MgHfZn2(110) [Fm-3m, #225], 6.9 Å film by r2SCAN+SOC -> N(E) within ~0.2 eV of EF 0.496 states/eV per atom
TaWSe4 [Pmma], sheet, 2 layers by rVV10 -> N(E) within ~0.2 eV of EF 0.579 states/eV per atom
In6PSb5 [C2, #5] by PBEsol -> lowest Γ-point phonon frequency excluding acoustic modes (imaginary reported as negative) 37.86 cm-1
Mg9In2Al [P4/mmm, #123], cadmium incorporated on the magnesium sublattice (site 1 of 4), 1 in 36 by r2SCAN+SOC -> N(E) within ~0.4 eV of EF 0.372 states/eV per atom
PtAg3(010) [C2/m, #12], 7.1 Å film by BEEF-vdW -> N(E) within ~0.2 eV of EF 0.273 states/eV per atom
AuCu2Zn [I4/mmm], (100) surface, 7.5 Å film by r2SCAN+SOC -> calculated energy gap 0.00 eV
Cs2BaI4(100) [C2/m, #12], 13.4 Å film by r2SCAN -> γ_surf 0.09 J m⁻²
Mg4Al2Ta2SeN7 [Cm, #8], close pair by r2SCAN -> E(pair) − E(isolated defects) 0.507 eV
VFePt2 [Pmmn, #59] by PBEsol+DMFT -> largest local d moment surviving at long times in the paramagnet 1.762 μB, maximum instantaneous local moment of a d shell 2.343 μB
Co2Ni3Al5 [C2/m, #12] by PBEsol -> heat of formation -0.63 eV per atom
Ge2STe [P21/m, #11] by SevenNet-l3i5 (machine-learned potential) -> average volume per atom 24.9 Å³/atom
CaLaN4 [C2, #5], neutral vacancy on the lanthanum sublattice, 24-atom cell by r2SCAN+SOC -> N(E) within ~0.4 eV of EF 0.436 states/eV per atom
V2Sn(100) [I4/mmm, #139], 4.8 Å film by LDA -> E_vac − EF 4.10 eV
InGa3Al2N6 [C2, #5] by optPBE-vdW (remark: doubtful: it includes the strain energy of another functional's geometry) -> heat of formation -0.77 eV per atom
MgCd3Hg2Te6 [P3m1], In substituting for Cd (site 1 of 3), 1 in 9 by r2SCAN (remark: doubtful) -> energy of substitution 0.81 eV
Ti6Pb2O [P-3m1], Sn substituting for Pb, 1 in 6 by PBEsol+DMFT -> largest local d moment surviving at long times in the paramagnet 0.326 μB, maximum instantaneous local moment of a d shell 1.679 μB
MgHg2ZnS4(11-20) [R3m, #160], 8.0 Å film by SevenNet-l3i5 (machine-learned potential) -> γ_surf 0.27 J m⁻²
Ti2Sn2SSe7 [Cm, #8], nanosheet, 1 layer by rVV10 (remark: doubtful) -> E_vac − EF 5.88 eV
SrCuNiF6 [C2, #5] by r2SCAN -> net spin moment 0.33 Bohr magnetons per atom
Sc2InGaN4 [R3m, #160], mercury incorporated on the indium sublattice, 1 in 4 by r2SCAN+rVV10 -> total magnetic moment per cell 1 μB, maximum site-projected spin moment 0.164 μB
C11b Ti2Pd(101), 5.9 Å film by HSE06 -> E_vac − EF 3.46 eV
Pd5SnGe [P4/mmm, #123] by optB88-vdW -> N(E) within ~0.4 eV of EF 0.218 states/eV per atom
TiIrGe(010) [Pnma, #62], 3.9 Å film by HSE06 (remark: doubtful: it includes the strain energy of another functional's geometry) -> γ_surf 1.86 J m⁻²
Ge2Si3C5, sheet by PBEsol -> N(E) within ~0.4 eV of EF 0.133 states/eV per atom